First-principles data

| Compound | System | Method | Remark | Result |
|---|---|---|---|---|
| gas-phase reaction Rh(EtCp)(cod) + H2 → RhH(cod) + EtCpH | cod: 1,5-cyclooctadiene | ωB97M(2)//PBE0-D3(BJ) | not checked against measurements; far from the other functionals | reaction enthalpy at 298 K 245.7 kJ/mol |
| the gas-phase reaction SiCl3(CH2CH2CH3) + Si(NH2)4 → SiCl2(NH2)(CH2CH2CH3) + SiCl(NH2)3 | second reactant: a molecular model of an amino group; surface modeled: silicon nitride | PBE0-D3(BJ)//ωB97X-D3(BJ) | not checked against measurements | reaction enthalpy at 298 K -14.8 kJ/mol |
| gas-phase protolysis Ni(tmeda)Cl2 + HCOOH → Ni(tmeda)(HCOO)Cl + HCl | tmeda: tetramethylethylenediamine | PBE0-D3(BJ)//ωB97X-D3(BJ) (ωB97X-V for some structures) | the same calculation in ωB97M-V missed its lab check on transition metals' reaction enthalpies | reaction enthalpy at 298 K 27.7 kJ/mol |
| the gas-phase reaction HfF4 → HfF3 + F | - | PBE0-D3(BJ) | not checked against measurements | reaction enthalpy at 298 K 648.9 kJ/mol; reaction entropy at 298 K and 1 bar 149 J/(mol K) |
| gas-phase reaction of Ni(PF$_3$)$_3$ with HCl giving the oxidative-addition product NiHCl(PF$_3$)$_3$ | - | PW6B95-D3(BJ)//ωB97X-D3(BJ) | the same calculation in ωB97M-V missed its lab check on transition metals' reaction enthalpies; the path may end in a higher isomer of the product | reaction enthalpy at 298 K -25.6 kJ/mol |
| the gas-phase reaction SiF3(NHiPr) → SiHF3 + HN=CMe2 | - | ωB97M-V//PBE0-D3(BJ) | not checked against measurements | reaction enthalpy at 298 K 156.9 kJ/mol; Gibbs energy of reaction at 298 K and 1 bar 109 kJ/mol; Gibbs energy of reaction at 500 K and 1 bar 75 kJ/mol; Gibbs energy of reaction at 700 K and 1 bar 41 kJ/mol |
| ligand-exchange reaction NbCl$_5$ + Al(N(CH$_3$)$_2$)3 → Nb(N(CH$_3$)$_2$)Cl$_4$ + Al(N(CH$_3$)$_2$)2Cl in the gas phase | - | r²SCAN-D4//ωB97X-D3(BJ) | not checked against measurements | reaction enthalpy at 298 K -82.9 kJ/mol |
| gas-phase reaction CH3C(CH3)2CH3 → CH3C(CH3)CH3 + CH3 | - | ωB97M-V//PBE0-D3(BJ) | - | reaction enthalpy at 298 K 364.2 kJ/mol |
| gas-phase reaction WO2I2 → WOI2 + O | - | optB88-vdW//PBE0-D3(BJ) | not checked against measurements | reaction enthalpy at 298 K 727.9 kJ/mol |
| the gas-phase reaction ZrCl4 + NH3 → ZrCl3(NH2) + HCl | - | r²SCAN-D4//PBE0-D3(BJ) | not checked against measurements | reaction enthalpy at 298 K 81.1 kJ/mol |
| the gas-phase ligand exchange VOCl3 + BH3 → VH(O)Cl2 + BH2Cl | - | CCSD(T)//ωB97X-D3(BJ) | not checked against measurements | reaction enthalpy at 298 K 33.4 kJ/mol |
| reaction of Al(C$_2$H$_5$)$_3$ with HI to form Al(C$_2$H$_5$)$_2$I and C$_2$H$_6$ in the gas phase | - | PW6B95-D3(BJ)//ωB97X-D3(BJ) | - | reaction enthalpy at 298 K -178.6 kJ/mol |
| the gas-phase reaction SiH2(NMe2)2 + H2O → SiH(NMe2)2(OH) + H2 | - | r²SCAN-D4//PBE0-D3(BJ) | - | reaction enthalpy at 298 K -108.3 kJ/mol |
| the gas-phase reaction SiF(CH3)3 → SiF(CH2)(CH3)2 + H | - | r²SCAN+rVV10//PBE0-D3(BJ) | not checked against measurements | reaction enthalpy at 298 K 406.8 kJ/mol |
| insertion reaction SiHCl$_3$ + SiF$_2$ → SiHCl$_2$SiClF$_2$ in the gas phase | - | CCSD(T)//ωB97X-D3(BJ) | - | reaction enthalpy at 298 K -124.3 kJ/mol |
| the gas-phase reaction Al(hfac)(CH3)2 → Al(hfac)(CH2) + CH4 | hfac: hexafluoroacetylacetonate | optB88-vdW//PBE0-D3(BJ) | not checked against measurements; a ground state's spin is unsure | reaction enthalpy at 298 K 227.0 kJ/mol |